Computed values

- Ge₃Br₂I₄ (P-3m1, trigonal), neutral I-site vacancy (site 1 of 2), simulation box of 36 atoms: LDA (remark: doubtful: the moment doesn't fit the electron count, so bands are partly filled on this k-mesh) net spin magnetization integrated over the cell 0.789 μB, largest atomic spin magnetic moment 0.208 μB
- WMoS₂Se₂ (P3m1, trigonal), Sb replacing Se (next to 3 W), 1 in every 8 substituted: LDA (remark: doubtful) net spin magnetization integrated over the cell 0.000 μB, largest atomic spin magnetic moment 0.000 μB
- Ga₂AlInO₆ (Cm, monoclinic), Zn replacing Ga (4-fold site), 1 in every 6 substituted: PBE net spin magnetization integrated over the cell 1 μB, largest atomic spin magnetic moment 0.187 μB
- Ge₂SiN₄ (Cc, monoclinic), neutral Si-site vacancy, simulation box of 28 atoms: r2SCAN net spin magnetization integrated over the cell 4 μB, largest atomic spin magnetic moment 0.566 μB
- SnSi3C4 (P-43m), Al substituting for Sn, 1 in 8: r2SCAN (remark: doubtful) net spin magnetization integrated over the cell 0.996 μB
- BeCdSSe (R3m), Sb substituting for S, 1 in 7: LDA (remark: doubtful) net spin magnetization integrated over the cell 0.361 μB, largest atomic spin magnetic moment 0.041 μB
- ScNbN₂Br₂, C replacing N (site 2 of 2) in a sheet, C doping level: 25%: r2SCAN (remark: doubtful: the moment doesn't fit the electron count, so bands are partly filled on this k-mesh) net spin magnetization integrated over the cell 0.760 μB, largest atomic spin magnetic moment 0.257 μB
- InGaAsSb (R3m, rhombohedral), neutral Sb-site vacancy, simulation box of 28 atoms: B3LYP (remark: doubtful) net spin magnetization integrated over the cell 1 μB
- InGaAsP (Pmm2, orthorhombic), neutral Ga-on-As antisite (next to 4 Ga), simulation box of 24 atoms: revPBE (remark: doubtful) net spin magnetization integrated over the cell 0.457 μB, largest atomic spin magnetic moment 0.127 μB
- Fe (Fm-3m), neutral H interstitial, 27-atom cell: PBEsol (remark: doubtful) net spin magnetization integrated over the cell 0.195 μB, largest atomic spin magnetic moment 0.120 μB
- InAl₄P₃As₂ (R3m, rhombohedral), neutral Al-on-P antisite (next to 3 Al and 1 In), simulation box of 40 atoms: revTPSS (remark: doubtful) net spin magnetization integrated over the cell 0.222 μB, largest atomic spin magnetic moment 0.030 μB
- Mg₂Cl₃Br (P3m1, trigonal), neutral Cl-site vacancy (site 3 of 3), simulation box of 24 atoms: r2SCAN net spin magnetization integrated over the cell 1 μB, largest atomic spin magnetic moment 0.033 μB
- PbGeC₂ (P3m1, trigonal), neutral Ge-site vacancy (site 2 of 2), simulation box of 32 atoms: PBEsol (remark: doubtful: the moment doesn't fit the electron count, so bands are partly filled on this k-mesh) net spin magnetization integrated over the cell 0.574 μB, largest atomic spin magnetic moment 0.061 μB
- Mg4ZnO5 (R-3m), neutral Zn vacancy, 40-atom cell: PBE net spin magnetization integrated over the cell 1.998 μB, largest atomic spin magnetic moment 0.205 μB
- GeSiO₄ (Cmmm, orthorhombic), N replacing O (next to 1 Ge and 2 Si), +1% equibiaxial strain parallel to (001), a {001} plane of the underlying tetragonal lattice, N doping level 25%: LDA net spin magnetization integrated over the cell 0.919 μB, largest atomic spin magnetic moment 0.519 μB
- Si₂N₂O (Cmc2₁, orthorhombic), Cl replacing O, 1 in every 6 substituted: PBE net spin magnetization integrated over the cell 1 μB, largest atomic spin magnetic moment 0.216 μB
- GeSn₃O₈ (Immm, orthorhombic), N replacing O (site 3 of 3), 1 in every 16 substituted: r2SCAN+rVV10 net spin magnetization integrated over the cell 1 μB, largest atomic spin magnetic moment 0.619 μB
- Sn2SiGe3 (P3m1), In substituting for Sn (next to 4 Sn), 1 in 12: HSE03 (remark: doubtful) net spin magnetization integrated over the cell 0.492 μB, largest atomic spin magnetic moment 0.025 μB
- MoSSe (P-3m1), Sb substituting for Mo, under -3% of biaxial strain in the (0001) plane (on the ordered crystal's own axes), 1 in 8: LDA (remark: doubtful) net spin magnetization integrated over the cell 0.248 μB, largest atomic spin magnetic moment 0.028 μB
- zinc-blende SiGe (F-43m, cubic), neutral H at an interstitial site, simulation box of 54 atoms: PBE (remark: doubtful: the moment doesn't fit the electron count, so bands are partly filled on this k-mesh) net spin magnetization integrated over the cell 0.744 μB, largest atomic spin magnetic moment 0.013 μB
- Li2HgI4 (P-42m), neutral I vacancy, 28-atom cell: PBE net spin magnetization integrated over the cell 0.924 μB, largest atomic spin magnetic moment 0.234 μB
- wurtzite BP (P6₃mc, hexagonal), neutral B-on-P antisite, simulation box of 36 atoms: LDA (remark: doubtful) net spin magnetization integrated over the cell 0.246 μB, largest atomic spin magnetic moment 0.027 μB
- BiSb3Se2Te4, Ti substituting for Sb (site 2 of 3) in a sheet, 1 in 6: PBE (remark: doubtful: the moment doesn't fit the electron count, so bands are partly filled on this k-mesh) net spin magnetization integrated over the cell 0.778 μB, largest atomic spin magnetic moment 0.540 μB
- Tl2SiF6 (Fm-3m), Zn substituting for Tl, 1 in 8: PBEsol net spin magnetization integrated over the cell 0.998 μB, largest atomic spin magnetic moment 0.407 μB